Lu$_{5}$Si$_{3}$ (#193) was studied in r²SCAN, where its ρ$_{calc}$ equals 8.95 g/cc, its signed distance to the hull of all other phases (positive above) equals -70 meV per atom, its E$_{coh}$ per atom equals 5.22 eV atom⁻¹ and its D(E$_{F}$) equals 0.46 per eV per atom. Experimentally, it has a density of 8.884 g/cm³ (X-ray).

Ag$_{3}$Bi$_{8}$S$_{13}$ (#12) was studied in r2SCAN+rVV10, where its ρ$_{calc}$ equals 6.95 g/cc, its signed distance to the hull of all other phases (positive above) equals 38 meV per atom, its E$_{coh}$ per atom equals 3.27 eV atom⁻¹ and its D(E$_{F}$) equals 0.14 per eV per atom.

FeAl$_{3}$ (#136) was studied in r²SCAN, where its ρ$_{calc}$ equals 3.73 g/cc, its signed distance to the hull of all other phases (positive above) equals 19 meV per atom and its E$_{coh}$ per atom equals 4.07 eV atom⁻¹. As measured, FeAl3 (C2/m) has a density of 3.896 g/cm³.

Within r2SCAN+rVV10, MgZn3Te4 (Pmn21) is found to have a ρ$_{calc}$ of 5.16 g/cc, a signed distance to the hull of all other phases (positive above) of 17 meV per atom and an E$_{coh}$ per atom of 2.75 eV atom⁻¹.